Calculated properties

* VInMg<sub>2</sub>N<sub>4</sub> in No. 121, (114) face: r2SCAN+rVV10 E<sub>surf</sub> 2.2 J/m^2
* Zr9S2 in I41/amd, (112) surface: r²SCAN E<sub>surf</sub> 1.6 J/m^2
* Ga<sub>2</sub>Rh<sub>2</sub>NiMn in No. 71, (132) face: r²SCAN E<sub>surf</sub> 1.6 J/m^2
* Ta<sub>2</sub>Hf<sub>2</sub>Mg<sub>3</sub>N<sub>8</sub> in No. 12, (11-1) face: r²SCAN (remark: may be polar) E<sub>surf</sub> 1.3 J/m^2